First-principles data

| Compound | System | Theory | Remark | Result |
|---|---|---|---|---|
| the reaction H2* → 2 H* on Si-terminated tetragonal MoSi2(112) precovered with 14.5 O per nm² | 1.24 nm² cell | rev-vdW-DF2 | this method missed its lab check on clean surfaces' barriers; the surface itself rearranges; the layer has a lower arrangement that the search missed; may include a further rebuilding of the surface | ETS − EIS, with the adsorbed reactant as initial state 1.10 eV; reverse activation energy relative to the separately adsorbed products 2.18 eV |
| the reaction ring-C6* → chain-C6* on Ru(10-15) | chain-C6: a chain of bare carbon atoms, ring-C6: a ring of bare carbon atoms | r²SCAN+rVV10//rev-vdW-DF2 | the same calculation in rev-vdW-DF2 missed its lab check | ETS − EIS, with the adsorbed reactant as initial state 0.38 eV |
| CH* → C* + H* on Mo(111) | - | rev-vdW-DF2 | this method missed its lab check | ETS − EIS, with the adsorbed reactant as initial state 0.78 eV |
| the reaction Rh(acac)(CO)* → Rh(CO)* + acac* on Rh(211) | acac: acetylacetonate | r²SCAN+rVV10//rev-vdW-DF2 | the same calculation in rev-vdW-DF2 missed its lab check; the slab's lower magnetic state isn't used | ETS − EIS, with the adsorbed reactant as initial state 0.36 eV |
| CH₃CHC_ad → CH₂CHC_ad + H_ad on PtSi (011) (Si-terminated, axes b < a < c) | - | optB88-vdW//rev-vdW-DF2 | the same calculation in rev-vdW-DF2 missed its lab check; the surface itself rearranges | ETS − EIS, with the adsorbed reactant as initial state 0.97 eV |
| elementary step *BOC(CF₃)(CHC(CF₃)(O)) → *hfac + *B over Ir(211) | hfac: hexafluoroacetylacetonate | rev-vdW-DF2 | this method missed its lab check | ETS − EIS, with the adsorbed reactant as initial state 1.05 eV |
| CH₃CH₂CH₂C(ads) → CH₃CH₂CHC(ads) + H(ads) on NiAl(110) with mixed Al/Ni termination | - | RPBE//rev-vdW-DF2 | - | ETS − EIS, with the adsorbed reactant as initial state 0.93 eV |
| dissociation of adsorbed PH into adsorbed H and P on Ni/Si-terminated NiSi(111) | - | RPBE//rev-vdW-DF2 | - | ETS − EIS, with the adsorbed reactant as initial state 0.24 eV |